First-principles data

bare InAs(110) surface, reaction H2S(g) → SH* + H* (dissociative adsorption; SH goes to the In atom and H to the As atom) at two bonded surface atoms (bare In and bare As), A = 1.57 nm² per surface cell by RPBE//r2SCAN+rVV10 (remark: r2SCAN+rVV10 missed its lab check on barriers) → E_a (relative to the adsorbed state) 0.95 eV, apparent activation energy (TS relative to the separated reactants) 0.70 eV, backward reaction barrier 0.99 eV
trimethylsilylated α-cristobalite SiO2(101), with 2.4 OSiMe3 and 2.4 OH per nm², reaction O-H* + ZnEt2 → O-ZnEt* + C2H6 (first ligand exchange), in-plane supercell area of 1.63 nm² by HSE06-D3(BJ)//r2SCAN+rVV10 with a ωB97M-V cluster correction (remark: r2SCAN+rVV10 missed its lab check on barriers) → forward barrier from the adsorbed state 1.02 eV, ΔE‡ relative to separated reactants 0.29 eV, reverse barrier height measured from the adsorbed product state 1.95 eV, overall energy barrier including desorption (largest rise from any state to a subsequent one) 1.02 eV
(0001) surface of β-Si3N4 covered with NH2 (6.0 nm⁻²) and NH (6.0 nm⁻²), reaction N-H* + Nb(OEt)5 → N-Nb(OEt)4* + EtOH (first ligand exchange), in-plane supercell area of 1.50 nm² by r2SCAN+rVV10 (remark: this method missed its lab check on barriers) → forward barrier from the adsorbed state 0.85 eV, ΔE‡ relative to separated reactants -0.52 eV, reverse barrier height measured from the adsorbed product state 0.18 eV, overall energy barrier including desorption (largest rise from any state to a subsequent one) 1.27 eV
Ge(100)-(2×1):Cl with one Cl on each dimer atom, etch step (*Ge)2(*GeCl)GeCl + F(g) → (*Ge)2GeClF + *GeCl• (F• breaking the Ge-Ge dimer bond), surface area of 1.28 nm² per cell by HSE06-D3(BJ)//r2SCAN+rVV10 (remark: this method missed its lab check on barriers; a barrierless path may exist; a lower path may exist; any barrier to the etchant's arrival is left out; its electronic state is in doubt; semilocal DFT tends to lower or remove radicals' barriers; the saddle covers only a later part of the step) → activation barrier from the start of the path 0.12 eV, energy of the transition state relative to the isolated reactants -2.37 eV
amorphous Si2N2O with 1.7 NH2, 3.4 OH and 3.4 NH per nm², etch step (*O)Si(OH)3 + H2O(g) → *OH + Si(OH)4(g) (H2O breaking the last Si-O back bond, with a neighbouring group of the surface as the proton's relay; once the site has reacted with 2 H2O), at the Si that starts bonded to O at 1.62, O at 1.62, O at 1.63 and O at 1.63 Å, whose 1.62 Å bond breaks, 1.18 nm² cell by RPBE//r2SCAN+rVV10 (remark: r2SCAN+rVV10 missed its lab check on barriers; its edge-sharing tetrahedra may be unusually reactive; one patch of a glass that a learned potential made; one site of one small amorphous model; the surface is metastable, as it has a lower form) → forward barrier from the adsorbed state 1.17 eV, E(TS) − E(separated reactants) 1.16 eV, activation energy of the reverse reaction starting from the adsorbed products 1.02 eV, overall energy barrier (largest increase from any state to a subsequent one, including desorption) 1.17 eV
otherwise H-covered InN(0001)-2×2 with N adatoms, reaction Cl* + H* → HCl(g) (recombinative desorption) at an adatom and the nearest rest atom (N-H and In-Cl), 1.30 nm² cell by HSE06-D3(BJ)//r2SCAN+rVV10 (remark: r2SCAN+rVV10 missed its lab check on barriers; a structure isn't fully relaxed; no saddle was found) → activation barrier 4.48 eV
bare 4H-SiC(11-20), etch step CF3I(g) → CF2 (near the surface, with no covalent bond to it) + F (on 1 Si) + I (on 1 C and 1 Si) (CF3I breaking its C-I bond), 1.07 nm² cell by rev-vdW-DF2//r2SCAN+rVV10 (remark: not checked against measurements) → activation energy E_a, referenced to the adsorbed state 0.29 eV, energy of the transition state relative to the isolated reactants -0.71 eV, backward reaction barrier 0.78 eV
otherwise clean pseudomorphic Si0.5Ge0.5(001)-2×1 on Si (−2.0% in-plane strain), reaction SnH3* → SnH2* + H* (decomposition of an adsorbed fragment; the group's H moves to a surface Si atom that is three or more bonds from its site, and its Sn atom bonds to a surface Si atom that is two bonds from its site) at the two atoms of one dimer (Si-SnH3 and Si-H), A = 2.36 nm² per surface cell by HSE06-D3(BJ)//r2SCAN+rVV10 (remark: r2SCAN+rVV10 missed its lab check on barriers; a state with two lone dangling bonds may have a lower, spin-polarized form; one random arrangement of the alloy) → activation barrier 0.34 eV, backward reaction barrier 1.32 eV
Ta(110) clean surface, reaction AlMe2(OiPr) → AlMe(OiPr)* + Me* (dissociative adsorption), A = 1.23 nm² per surface cell by r2SCAN+rVV10 (remark: this method missed its lab check on barriers; a barrierless path may exist; a lower path may exist; the saddle may be that of another motion) → E_a (relative to the adsorbed state) 0.07 eV, apparent activation energy (TS relative to the separated reactants) -2.92 eV, backward reaction barrier 0.77 eV
clean GaN(11-20), reaction Mg(C5H5)2(g) → MgC5H5* + C5H5* (dissociative adsorption; MgC5H5 goes to the Ga atom and C5H5 to the N atom) at two top atoms that face each other across a trough (bare Ga and bare N), 1.14 nm² cell by ωB97M-V//r2SCAN+rVV10 (remark: r2SCAN+rVV10 missed its lab check on barriers; a higher saddle may lie on the way; a lower path may exist; crowded by its periodic images; one fragment hasn't reached its own site; the saddle covers only a later part of the step) → E_a (relative to the adsorbed state) 3.10 eV, apparent activation energy (TS relative to the separated reactants) 1.12 eV, overall barrier height, largest energy difference between any state and a later, higher one 3.10 eV
ZnF2(110) with an extra ZnF2 formula unit, ligand transfer F* + HCl → Cl* + HF, which hands Cl to the added Zn atom (originally bonded to 5 F), surface area of 1.65 nm² per cell by ωB97M-V//r2SCAN+rVV10 (remark: r2SCAN+rVV10 missed its lab check on barriers) → activation energy E_a, referenced to the adsorbed state 0.10 eV, energy of the transition state relative to the isolated reactants -0.50 eV, activation energy of the reverse reaction, measured from the adsorbed products 0.34 eV
anatase TiO2(101), fluorinated, with 5.2 terminal F and 5.2 bridging F nm⁻², etch step *TiF + HCl(g) → *TiF-Cl + H (on 1 O), where Cl is shared with Ti (HCl splitting its H-Cl bond), at a site with one Ti that starts bonded to O at 1.86, O at 1.93, O at 1.93, O at 1.96, O at 2.00 and F at 1.98 Å, 1.16 nm² cell by HSE06-D3(BJ)//r2SCAN+rVV10 (remark: not checked against measurements; a lower path may exist) → forward barrier from the adsorbed state 2.24 eV, E(TS) − E(separated reactants) 2.01 eV, ΔE‡_rev 0.82 eV, ΔE‡_overall (maximum of E_j − E_i with state j after state i) 2.24 eV